DFT results

1. Ni₇Ti (space group P6̄m2): DFT (r2SCAN) electronic density of states near the Fermi level (within about 0.4 eV) 1.116 states/eV per atom, spin polarization ratio near the Fermi energy -57.51 %, maximum local spin moment 0.699 μB
2. SnAg₂Se₃, thin film exposing the (010) face, around 13 Å thick, {110} surface in the parent cubic setting: hybrid DFT (HSE06) (remark: doubtful) calculated E_gap 0.33 eV
3. ordered Hf₀.₅Zr₀.₅N (space group Pmmn), neutral N monovacancy (V(N)), 32-atom supercell, referenced to the pure elements: DFT (PBEsol) ΔEf 3.59 eV
4. Cu₂TlCsCl₄ (space group I222), (010) slab, thickness t = 11.9 Å: hybrid DFT (HSE06) calculated Eg^dir 4.527 eV
5. chalcopyrite AlLiTe₂, (110) slab, thickness t = 15.7 Å: hybrid DFT (HSE06) mean nearest-neighbour distance 2.623 Å, slab thickness between the outermost nuclei 14.28 Å, shortest interatomic distance 2.466 Å
6. Ta₂ZrC₃ (space group C2/c), (010) slab, thickness t = 14.3 Å: hybrid DFT (HSE06) electronic density of states near the Fermi level (within about 0.2 eV) 0.238 states/eV per atom
7. HfZrAg (space group P4/nmm), (100) surface, 4.6 Å film: DFT (r2SCAN) surface energy 1.76 J/m2
8. Ti₂ZrTe₄ (space group C2/m): DFT-LDA electronic density of states near the Fermi level (within about 0.2 eV) 0.826 states/eV per atom